Computed values

| Formula | System | Theory | Remark | Result |
|---|---|---|---|---|
| monoclinic O$_2$Zr | oxygen self-interstitial, charge +1, spin 1/2, about C1 symmetry | PBEsol on HSE06 geometries | this charge is never the stable one | net spin on all the O atoms 1.01 electrons; net spin on all the Zr atoms -0.01 electrons |
| bare monoclinic HfO2(-111) | etch step F2(g) → F (on 1 Hf) + F (on 2 Hf) (F2 breaking its F-F bond), 1.31 nm² cell | ωB97M-V//r2SCAN+rVV10 | not checked against measurements; other bonds change too | reaction energy (from the separated reactants to the product) -3.43 eV |
| parallel bilayer of boron phosphide on MoS2 in AbA Bc stacking | sites lettered from the bottom, anions in capitals, strained to a common lattice | optB86b-vdW | not checked against measurements; sensitive to the choice of valence shells | interlayer spacing between the facing atomic planes 3.272 Å |
| a-SiO$_2$ slab with 4.1 surface OH per nm² | reaction O-[C4H12NSi]* + TiCl4 → O-TiCl3* + [C4H12NSi]Cl at a full inhibitor layer of bis(dimethylamino)dimethylsilane (bound by SiMe2(NMe2)2 + H* → SiC4H12N* + C2H7N; 2.1 per nm²), 1.45 nm² cell, gas at 10 Pa | transition-state theory on HSE06-D3(BJ)//r2SCAN+rVV10 | not checked against measurements; one patch of a glass that a learned potential made; the slab has a lower form; with estimated vibrations | log10 of the net rate per site in s⁻¹, ignoring competing reactions (150 °C) -13.2; log10 of the net rate per site in s⁻¹, ignoring competing reactions (250 °C) -10.8; log10 of the net rate per site in s⁻¹, ignoring competing reactions (350 °C) -9.1 |